{"compound": "amorphous SiO2 with 4.1 OH/nm²", "system": "bis(ethylcyclopentadienyl)ruthenium adsorbed on a full inhibitor layer of bis(dimethylamino)dimethylsilane (bound by SiMe2(NMe2)2 + H* → SiC4H12N* + C2H7N; 2.1 per nm²), 1.45 nm² supercell", "method": "rev-vdW-DF2//r2SCAN+rVV10", "remark": "not checked against measurements; one patch of a glass that a learned potential made; the slab has a lower form", "adsorption energy of the intact molecule, negative when bound [eV]": -0.75}
{"compound": "amorphous Si3N4 with 4.3 NH2 and 4.3 NH per nm²", "system": "thiophene adsorbed, 1.16 nm² cell", "method": "HSE06-D3(BJ)//r2SCAN+rVV10", "remark": "not checked against measurements; one patch of a glass that a learned potential made; the slab has a lower form", "adsorption energy of the intact molecule, negative when bound [eV]": -0.67}